Simulation summary

Calculations on the reaction O-H* + Mn(MeCp)(CO)3 → O-Mn(CO)3* + MeCpH (first ligand exchange) on α-cristobalite SiO2(101) with 4.9 single silanols per nm² (1.63 nm² cell) with r2SCAN+rVV10 yield a Mn-O bond length of the newly formed bond in the product of 1.82 Å.